r²SCAN ΔSCF gives a nearest-neighbor Si_Zr–V_O pair in monoclinic O₂Zr (P2₁/c, no. 14) (charge +2, on the O site with 4 Zr at 2.15 to 2.27 Å and the O site with 3 Zr at 2.05 to 2.16 Å, atom: Zr with 6 O at 2.02 to 2.24 Å, 2.2 Å from the defect) (remark: such values missed their lab check, which had only other elements) a ΔEB(Zr 3d) relative to the perfect crystal of 0.61 eV, an initial-state term of ΔEB(Zr 3d) (defective minus perfect crystal) of 0.60 eV and a final-state contribution to the Zr 3d core-level shift relative to the perfect crystal of 0.01 eV.
r²SCAN ΔSCF on HSE06 geometries predicts that a Zr atom (bonded to 7 O at 2.03 to 2.37 Å; 6.3 Å into the orthorhombic Hf0.5Zr0.5O2 from the interface) in a stack of orthorhombic Hf₀.₅Zr₀.₅O₂(100) film on an amorphous SiO₂ substrate (remark: atoms' shifts narrowly missed their lab check; one small model of the interface; the alloy is an ordered stand-in) has a ΔEB(Zr 3d) relative to the average in the orthorhombic Hf₀.₅Zr₀.₅O₂ interior of -0.01 eV.
HSE06 ΔSCF predicts that a Zr atom (bonded to 7 O at 2.06 to 2.45 Å; 2.1 Å from the defect's centre; 0.5 Å into the amorphous ZrO2 from the interface) at an O vacancy (charge +2; 0.6 Å into the amorphous ZrO2 from the interface) in a stack of amorphous ZrO₂/amorphous Al₂O₃ heterostructure (remark: atoms' shifts narrowly missed their lab check; one small model of the interface; includes a wider rearrangement of the stack) has a Zr 3d chemical shift relative to the same atom in the absence of the defect of 0.86 eV.
r²SCAN ΔSCF gives C on O's site next to interstitial H in HfZrO4 (Pc) (polar orthorhombic phase, Hf and Zr in alternate (001) planes, charge +1, on the O site with 2 Zr at 2.04 to 2.16 Å and 1 Hf at 2.13 Å, atom: Zr with 6 O at 2.03 to 2.27 Å and 1 C at 2.12 Å, 2.1 Å from the defect) (remark: such values missed their lab check, which had only other elements) a ΔEB(Zr 3d) relative to the perfect crystal of -0.80 eV, an initial-state term of ΔEB(Zr 3d) (defective minus perfect crystal) of -0.64 eV and a final-state contribution to the Zr 3d core-level shift relative to the perfect crystal of -0.16 eV.